Computed values

cluster-model (Si10, H-capped, (111)-like) corner SiH-Si bond under oxidation by H2O2 with HCl in aqueous solution, 3 further explicit waters, etchant at 1 mol/L, its parts already together, one-step oxidation
functional: ωB97M-V/C-PCM//B3LYP-D4
remark: this method missed its lab check; the change with temperature is unreliable
log10 of the Eyring rate per bond in s⁻¹ (80 °C, 1 mol/L of preassociated etchant): -9.6